r2SCAN gives the 193Ir Mössbauer parameters of La3Ir2In3 (No. 189) an Ir quadrupole splitting of 4.34 mm/s, an electric field gradient V_zz at Ir of 28.2 ×10²¹ V/m² and an iridium electric field gradient (EFG) asymmetry parameter of 0.00. r2SCAN predicts that the 197Au Mössbauer parameters of AgAuO2 (No. 14) has an Au quadrupole splitting of 1.54 mm/s, an electric field gradient V_zz at Au of 14.4 ×10²¹ V/m² and a gold electric field gradient (EFG) asymmetry parameter of 0.20. r2SCAN gives the 193Ir Mössbauer parameters of Ca2IrCuN (No. 123) an Ir quadrupole splitting of -8.36 mm/s, an electric field gradient V_zz at Ir of -54.2 ×10²¹ V/m² and an iridium electric field gradient (EFG) asymmetry parameter of 0.00. r2SCAN predicts that the 193Ir Mössbauer parameters of Zr2MnIr3 (No. 166) has an Ir quadrupole splitting of -3.28 mm/s and an electric field gradient V_zz at Ir of -20.6 ×10²¹ V/m². r2SCAN gives the 193Ir Mössbauer parameters of Y2NiIr2 (No. 71) an Ir quadrupole splitting of -5.79 mm/s, an electric field gradient V_zz at Ir of -33.2 ×10²¹ V/m² and an iridium electric field gradient (EFG) asymmetry parameter of 0.92. r2SCAN predicts that the 193Ir Mössbauer parameters of Sr2Ir2Ge2B (No. 12) has an Ir quadrupole splitting of 0.78 mm/s, an electric field gradient V_zz at Ir of 4.97 ×10²¹ V/m² and an iridium electric field gradient (EFG) asymmetry parameter of 0.26. r2SCAN predicts that the 193Ir Mössbauer parameters of BaRhIrAs2 (No. 119) has an Ir quadrupole splitting of 0.31 mm/s, an electric field gradient V_zz at Ir of 2.01 ×10²¹ V/m² and an iridium electric field gradient (EFG) asymmetry parameter of 0.00. r2SCAN predicts that the 197Au Mössbauer spectrum of Mg2Pt9Au (P4/mmm) has an Au quadrupole splitting of 0.15 mm/s. r2SCAN predicts that the 197Au Mössbauer parameters of NiPdAu (No. 129) has an Au quadrupole splitting of 0.28 mm/s, an electric field gradient V_zz at Au of 2.63 ×10²¹ V/m² and a gold electric field gradient (EFG) asymmetry parameter of 0.00. r2SCAN predicts that the 193Ir Mössbauer parameters of Y3IrIn3Ge2 (No. 189) has an Ir quadrupole splitting of 0.91 mm/s, an electric field gradient V_zz at Ir of 5.87 ×10²¹ V/m² and an iridium electric field gradient (EFG) asymmetry parameter of 0.00. r2SCAN gives the 193Ir Mössbauer parameters of LiIrSb (No. 129) an Ir quadrupole splitting of 0.84 mm/s, an electric field gradient V_zz at Ir of 5.42 ×10²¹ V/m² and an iridium electric field gradient (EFG) asymmetry parameter of 0.00. r2SCAN gives the 197Au Mössbauer parameters of Sc4NiRh2Au (No. 166) an Au quadrupole splitting of -0.23 mm/s, an electric field gradient V_zz at Au of -2.15 ×10²¹ V/m² and a gold electric field gradient (EFG) asymmetry parameter of 0.00. r2SCAN gives the 193Ir Mössbauer parameters of Ti6IrZn (No. 38) an Ir quadrupole splitting of -1.71 mm/s, an electric field gradient V_zz at Ir of -11.0 ×10²¹ V/m² and an iridium electric field gradient (EFG) asymmetry parameter of 0.28. r2SCAN predicts that the 193Ir Mössbauer parameters of TbIr2Si2 (No. 139) has an Ir quadrupole splitting of -0.42 mm/s, an electric field gradient V_zz at Ir of -2.73 ×10²¹ V/m² and an iridium electric field gradient (EFG) asymmetry parameter of 0.00. r2SCAN+rVV10 predicts that the 197Au Mössbauer parameters of Cs8Au3Br4F (No. 166) has an Au quadrupole splitting of 0.23 mm/s, an electric field gradient V_zz at Au of 1.89 ×10²¹ V/m² and a gold electric field gradient (EFG) asymmetry parameter of 0.97. r2SCAN predicts that the 193Ir Mössbauer parameters of Sr2IrSi (No. 38) has an Ir quadrupole splitting of -2.91 mm/s, an electric field gradient V_zz at Ir of -18.8 ×10²¹ V/m² and an iridium electric field gradient (EFG) asymmetry parameter of 0.14. r2SCAN gives the 197Au Mössbauer parameters of YRhCuAu (No. 47) an Au quadrupole splitting of 1.91 mm/s, an electric field gradient V_zz at Au of 17.0 ×10²¹ V/m² and a gold electric field gradient (EFG) asymmetry parameter of 0.60. r2SCAN predicts that the 197Au Mössbauer parameters of Au2NbAl (No. 123) has an Au quadrupole splitting of -0.31 mm/s, an electric field gradient V_zz at Au of -2.92 ×10²¹ V/m² and a gold electric field gradient (EFG) asymmetry parameter of 0.00. r2SCAN gives the 193Ir Mössbauer spectrum of Y3IrPd2Sn3 (P-62m) an Ir quadrupole splitting of 0.86 mm/s, an electric field gradient V_zz at Ir of 5.55 ×10²¹ V/m² and an iridium electric field gradient (EFG) asymmetry parameter of 0.00. r2SCAN gives the 193Ir Mössbauer parameters of Fe2Rh6Ir (No. 12) an Ir quadrupole splitting of 0.82 mm/s, an electric field gradient V_zz at Ir of 4.95 ×10²¹ V/m² and an iridium electric field gradient (EFG) asymmetry parameter of 0.71. r2SCAN predicts that the 197Au Mössbauer parameters of TiTaNiAu (No. 99) has an Au quadrupole splitting of -1.79 mm/s, an electric field gradient V_zz at Au of -16.9 ×10²¹ V/m² and a gold electric field gradient (EFG) asymmetry parameter of 0.00. r2SCAN+rVV10 gives the 197Au Mössbauer parameters of Tl2Au2PuSe4 (No. 12) an Au quadrupole splitting of 0.76 mm/s, an electric field gradient V_zz at Au of 6.65 ×10²¹ V/m² and a gold electric field gradient (EFG) asymmetry parameter of 0.68. r2SCAN predicts that the 197Au Mössbauer parameters of YNi3AuB (No. 191) has an Au quadrupole splitting of -2.22 mm/s, an electric field gradient V_zz at Au of -20.9 ×10²¹ V/m² and a gold electric field gradient (EFG) asymmetry parameter of 0.00. r2SCAN gives the 197Au Mössbauer parameters of Ca5Cu2Au (No. 140) an Au quadrupole splitting of -1.51 mm/s, an electric field gradient V_zz at Au of -14.2 ×10²¹ V/m² and a gold electric field gradient (EFG) asymmetry parameter of 0.00.